Ga5SnSb3Te (P1) was studied in derived from HSE06, and from the study of doping limits (r2SCAN+rVV10, against HSE06's band edges), where its energy difference between the n-type and p-type doping limits equals 0.28 eV.